Calculated properties

HfO₂ in the tetragonal P42/nmc phase with 12.5% lutetium and 12.5% tantalum substitution on the cation sublattice, relaxed lattice parameters and positions (zero stress), one Hf₂₄Lu₄Ta₄O₆₄ SQS, no configurational averaging
functional: LDA
remark: the same calculation in r2SCAN+rVV10 missed its lab check
average low-frequency dielectric constant at constant strain: 36.6
lowest principal static dielectric constant at constant strain: 25.9
intermediate principal static dielectric constant at constant strain: 40.7
largest principal static ε_r at constant strain: 43.3